Calculated properties

1. a-In-Zn-O (cation ratio In:Zn = 1:5), Zn atom (bonded to 4 O at 1.95 to 1.98 Å), quenched structure 6, no defects: r2SCAN with semicore states (remark: such values missed their lab check; a learned potential made the glass) ⁶⁷Zn C_Q 8.5 MHz
2. a-Ga-Zn-O (cation ratio Ga:Zn = 1:5), Zn atom (bonded to 4 O; 3.49 Å from the defect) at interstitial H (charge -1; as H on metal; nearest metals Zn at 1.6 Å, Zn at 1.7 Å, Zn at 3.1 Å, Zn at 3.5 Å and Ga at 3.5 Å): HSE06 on r2SCAN geometries (remark: such values missed their lab check; a learned potential made the glass; usually not the lowest form at this charge; includes a lasting rearrangement of the glass; the sign means little, as η is near 1) ⁶⁷Zn C_Q -8.6 MHz
3. amorphous InGaZnO_x (In/Ga/Zn molar ratio 2/1/3), Zn atom (bonded to 4 O and 1 H; to 4 O without the defect; 1.86 Å from the defect) at an O vacancy holding one H (charge -1; as H on metal; the missing O was bonded to 2 In and 2 Zn; nearest metals In at 1.4 Å, In at 2.3 Å, Zn at 2.4 Å, Zn at 3.1 Å and Zn at 3.1 Å): HSE06 on r2SCAN geometries (remark: such values missed their lab check; a learned potential made the glass; it may ionize in a larger cell; metals trap two of the electrons, and in HSE06 such forms are almost never as stable as charge +1) ⁶⁷Zn C_Q -18.9 MHz
4. a-Ga-Zn-O (cation ratio Ga:Zn = 1:1), Zn atom (with a share of the trapped electrons; neighbours O at 1.92, 2.04 and 2.37 Å; nearest metal Ga at 2.51 Å; 3.38 Å from the defect) at interstitial H (charge -1; as a hydroxyl; nearest metals Zn at 2.5 Å, Ga at 2.5 Å, Zn at 2.5 Å, Ga at 2.6 Å and Ga at 3.0 Å): LAK on r2SCAN geometries (remark: such values missed their lab check; a learned potential made the glass; metals trap two of the electrons; includes a lasting rearrangement of the glass) ⁶⁷Zn C_Q 31.1 MHz, quadrupolar asymmetry 0.80
5. a-In-Zn-O (cation ratio In:Zn = 1:2), Zn atom (bonded to 4 O at 1.92 to 2.11 Å), quenched structure 5, no defects: LAK on r2SCAN geometries (remark: such values missed their lab check; a learned potential made the glass) ⁶⁷Zn C_Q 24.9 MHz
6. amorphous InGaZnO4 with a low mass density of 5.53 g cm⁻³, Zn atom (bonded to 4 O; 3.42 Å from the defect) at an O vacancy with one H 2.6 Å away (charge -1; as H on metal; the missing O was bonded to 2 In and 1 Zn; the metals nearest to the vacant site are In at 1.5 Å, In at 1.9 Å, Zn at 3.3 Å, Zn at 3.4 Å and Zn at 3.5 Å): HSE06 on r2SCAN geometries (remark: such values missed their lab check; a learned potential made the glass; the structure isn't a minimum in HSE06; metals trap two of the electrons, and in HSE06 such forms are almost never as stable as charge +1) ⁶⁷Zn C_Q -14.7 MHz
7. a-In-Zn-O (cation ratio In:Zn = 1:3), Zn atom (bonded to 4 O at 1.97 to 2.02 Å), quenched structure 7, no defects: LAK on r2SCAN geometries (remark: such values missed their lab check; a learned potential made the glass; the sign means little, as η is near 1) ⁶⁷Zn C_Q 12.1 MHz
8. amorphous Ga-Zn oxide (Ga:Zn = 1:2), Zn atom (bonded to 4 O; 3.42 Å from the defect) at interstitial H (charge -1; as H on metal; nearest metals Ga at 1.6 Å, Ga at 2.4 Å, Zn at 3.0 Å, Zn at 3.2 Å and Zn at 3.3 Å): r²SCAN (remark: such values missed their lab check; a learned potential made the glass; usually not the lowest form at this charge; includes a lasting rearrangement of the glass) ⁶⁷Zn C_Q 15.0 MHz, quadrupolar asymmetry 0.59